Ag2ZrF7 (#63) was studied in PBE0, where its formation energy equals -2.5 eV/atom.

Ga5As3Te3 (#8) was studied in rev-vdW-DF2, where its volume equals 27 Å³/atom.

the (001) Co5Al6 surface (#71) was studied in DFT-r2SCAN, where its work function equals 4.6 eV.

Within r2SCAN+U, TiNbO4 (#109) is found to have a highest vibration at Γ, without the longitudinal shift of 817 cm⁻¹, a share of the strongest infrared line in the strength of all of 25 %, a strength of the strongest infrared line of 2786 km/mol per formula unit and a strength per volume of all the infrared lines of 160.45 km/mol per Å³.

SrCdBiH (#129) was studied in DFT-HSE06, where its calculated least direct gap equals 1.00 eV.

Within Boltzmann equation in r2SCAN, LiZn2F5 (Cmcm) is found to have a mean width of the phonons, as a share of their frequency, at 300 K by the Boltzmann equation in r2SCAN of 19.64 %.

AgCdAlTe3 (C2221) (temperature: 300) was studied in Boltzmann equation in r2SCAN, where its mean lattice thermal conductivity in r2SCAN at 300 K equals 1.8 W/(m K), its lattice thermal conductivity in its worst direction at 300 K by the Boltzmann equation in r2SCAN equals 1.55 W/(m K), its ratio of the best direction's lattice thermal conductivity to the worst's at 300 K by the Boltzmann equation in r2SCAN equals 1.36, its mean width of the phonons, as a share of their frequency, at 300 K by the Boltzmann equation in r2SCAN equals 2.70 % and its share of the lattice thermal conductivity that is tunnelling between modes at 300 K by the Boltzmann equation in r2SCAN equals 5.27 %.

the (011) CaAl2Se4 surface (#66) was studied in r2SCAN+rVV10, where its surface energy equals 0.3 J/m2.

Ba2LaTaO6 (#12) was studied in DFT-HSE06, where its calculated least direct gap equals 5.20 eV and its calculated band gap with spin-orbit coupling equals 5.08 eV.

ScCrCl6 (#163) (temperature: 300, mass of: Cl, mass: 79.9) was studied in Boltzmann equation in r2SCAN+U+rVV10, with Cl's mass set to 79.9 (remark: without scattering by spins), where its mean lattice thermal conductivity at 300 K by the Boltzmann equation in r2SCAN+U, with one element's mass changed equals 2.41 W/(m K), its lattice thermal conductivity in its best direction at 300 K by the Boltzmann equation in r2SCAN+U, with one element's mass changed equals 3.31 W/(m K), its lattice thermal conductivity in its worst direction at 300 K by the Boltzmann equation in r2SCAN+U, with one element's mass changed equals 0.61 W/(m K), its ratio of the best direction's lattice thermal conductivity to the worst's at 300 K by the Boltzmann equation in r2SCAN+U, with one element's mass changed equals 5.41, its mean lattice thermal conductivity with one isotope of each element at 300 K by the Boltzmann equation in r2SCAN+U, with one element's mass changed equals 2.45 W/(m K) and its lattice thermal conductivity along a at 300 K by the Boltzmann equation in r2SCAN+U, with one element's mass changed equals 3.31 W/(m K).

PdTi2Se4 (C2/m) was studied in Meep, on r2SCAN+rVV10, where its wire-grid extinction ratio at 365 nm equals 24.9 dB and its wire-grid transmittance at 365 nm equals 65 %.

RbCo3O6 (C2/m) was studied in DFT-r2SCAN, where its magnetic moment equals 0.0 μB/atom.

Within DFT-r2SCAN, BiIn2O5 (#15) (remark: the magnetic order is undecided) is found to have a largest atomic moment of 0.08 μB, a magnetisation of 0.04 T and a size of the spin polarisation at Fermi level of 18 %.

ScZr2In (I4/mmm) was studied in r2SCAN+rVV10, where its largest atomic moment equals 0.26 μB, its magnetisation equals 0.00 T, its size of the spin polarisation at Fermi level equals 0.00 % and its lead of parallel spins over the best other order equals -14 meV per magnetic atom.

Within DFT-r2SCAN, Ni2ZrGe (#62) is found to have a volume of 14 Å³/atom.

Within an optimally tuned hybrid (PBE-based, with a spin-orbit correction), chalcopyrite copper gallium ditelluride is found to have a calculated excess of the least direct gap over the band gap, by the optimally tuned hybrid of 0.00 eV.